Simulation summary

Task: estimate the revTPSS result for a sheet of As (+3% uniaxial strain in its plane, at right angles to a shortest lattice vector).
Answer: CBM depth below vacuum 3.78 eV

Task: estimate the PET-OMAD-S+D3(BJ) (machine-learned potential) result for Ba3AlAs3 (Cmce) (+1.5% biaxial strain in the (001) plane).
Answer: strain-induced change in total energy 3.815 meV per atom and average in-plane stress (tensile positive) 1.287 GPa

Task: estimate the r²SCAN result for ZrTiTa2Si2 (Amm2) (at 9 gigapascals).
Answer: calculated band gap E_g 0.00 eV

Q: What does r²SCAN give for K2TiF6 (P-3m1)?
A: The calculated E_g^dir is 5.433 eV.

Q: What does PBE give for Fe6AlSbN2 (Fm-3m)?
A: The net spin moment is 1.08 Bohr magnetons per atom.

Q: What does B3LYP give for B1 PbSe?
A: The calculated E_g^dir is 1.474 eV.
Experimentally, it has a smallest direct gap of 0.29 eV (rocksalt, 300 K, direct).

Task: estimate the MS2 result for NbTiN2 (P4/mmm) (-1% biaxial strain in the (100) plane).
Answer: density of states within about 0.2 eV of the Fermi energy 0.427 states/eV per atom and Fermi velocity averaged over the Fermi surface 8.231 10⁵ m/s

Q: What does PBE+U give for AgCdVO4 (Pnma) (-1.2% uniaxial strain along [001])?
A: The hole effective mass m_h* harmonically averaged over directions is 2.315 m0.

Task: estimate the PET-OMat-S (machine-learned potential) result for BaCaTi2O6 (P4/mmm).
Answer: average volume per atom 12.4 Å³ per atom

Task: estimate the LDA+U result for MnCoF4 (Cmmm) (+0.8% uniaxial strain along [100]) (remark: doubtful: it includes the strain energy of another functional's geometry).
Answer: strain-induced change in total energy 0.664 meV per atom

Q: What does r²SCAN give for Ti4NbC2N3 (R3m)?
A: The cell length a is 3.050 Å, the lattice constant c is 37.36 Å, the density ρ is 5.801 g/cm³ and the mean NN distance is 2.139 Å.

Task: estimate the PBEsol result for TiWAl2 (Pmmm).
Answer: softest optical mode frequency at q = 0 (negative if unstable) 31.39 cm^-1

Q: What does PET-OMat-S (machine-learned potential) give for ordered Hf0.5Ti0.5N (P-6m2)?
A: The K_0 is 239 GPa.

Q: What does PET-OMAD-S (machine-learned potential) give for ZrN (P63/mmc) (+3% equibiaxial strain in (0001), other strain components zero)?
A: The softest optical mode frequency at q = 0 (negative if unstable) is 155.6 cm^-1.

Task: estimate the PBEsol result for B5P3As2 (R3m) (-3% strain applied along the [0001] axis).
Answer: average volume per atom 12.1 Å³ per atom

Q: What does MACE-MPA-0 (machine-learned potential) give for EuPbHfTiO6 (F-43m)?
A: The softest optical mode frequency at q = 0 (negative if unstable) is -153.4 cm^-1.

Q: What does PBE0@PBE give for Hf8O13 (R-3) (under biaxial strain of -0.8% in the (10-10) plane)?
A: The calculated band gap E_g is 2.00 eV.

Task: estimate the PET-MAD-S 1.6+D3(BJ) (machine-learned potential) result for Sc2GaY3N6 (Cm).
Answer: average volume per atom 13.0 Å³ per atom

Q: What does PBE+D4 give for rock salt MgSe (under biaxial strain of +1.2% in the (111) plane)?
A: The average volume per atom is 21.0 Å³ per atom.

Task: estimate the PBE result for SnHfSiO6 (P2) (-1% biaxial strain in the (001) plane).
Answer: cell length a 5.578 Å, cell length b 6.292 Å, lattice constant c 5.786 Å, density ρ 3.844 g/cm³, mean NN distance 1.768 Å and shortest center-to-vertex distance in the Hf coordination polyhedron 1.937 Å

Task: estimate the r2SCAN+D3(BJ) result for W3NbSe3Te5 (Pm).
Answer: ΔH_f -0.36 eV/atom

Task: estimate the r²SCAN result for Sr3SnI8 (P3m1) (remark: doubtful).
Answer: hole effective mass m_h* harmonically averaged over directions 3.550 m0

Task: estimate the PBE0 result for Pb2ZrTiO6 (Pmm2).
Answer: calculated band gap E_g 4.11 eV

Task: estimate the PBEsol result for NaScO2 (I41/amd) (at 1.5 GPa).
Answer: volume change -1.196 %

Task: estimate the PBEsol result for LaLuO3 (P63/mmc).
Answer: hole effective mass m_h* harmonically averaged over directions 2.563 m0, VRH shear modulus G 60.21 GPa, VRH-averaged elastic modulus E 158.0 GPa, second-order elastic constant C11 231.6 GPa and second-order elastic constant C12 125.2 GPa

Task: estimate the PET-OMat-S+D3(BJ) (machine-learned potential) result for Au2CdSnS4 (I-42m).
Answer: softest optical mode frequency at q = 0 (negative if unstable) -36.27 cm^-1

Task: estimate the r²SCAN result for Nb2CS (P63/mmc) (on the lattice of Zr2CS).
Answer: mean NN distance 2.390 Å and average of the 3 shortest interatomic distances from the Nb site 2.257 Å

Task: estimate the PW91 result for GaAl2N3 (P63mc).
Answer: ΔH_f -1.28 eV/atom

Task: estimate the PBE result for ordered TiSe1.5Te0.5 (P-3m1).
Answer: density of states within about 0.4 eV of the Fermi energy 0.396 states/eV per atom

Q: What does PBE+D3(BJ) give for ScB5N6 (R32) (remark: doubtful)?
A: The hole effective mass m_h* harmonically averaged over directions is 2.711 m0.

Q: What does MACE-MPA-0 (machine-learned potential) give for AgSbSeTe (P3m1)?
A: The average volume per atom is 27.1 Å³ per atom.

Task: estimate the SevenNet-l3i5+D3(BJ) (machine-learned potential) result for MgTiO3 (P4mm).
Answer: softest optical mode frequency at q = 0 (negative if unstable) 112.2 cm^-1